Computed values

the aqueous conversion of [Zr(C2H3O2)2(OH)3]⁻ (distorted pentagonal bipyramidal, singlet, ligand bound by 4 carboxyl O) to [Zr(C2H3O2)2(OH)3(H2O)]⁻ (octahedral, singlet, ligand bound by 2 carboxyl O), balanced by liquid water; ligand, in any protonation state: acetate; r2SCAN-D4/SMD//B3LYP-D4 with no outer waters (remark: not checked against measurements); standard Gibbs energy change at 25 °C -0.9 kJ/mol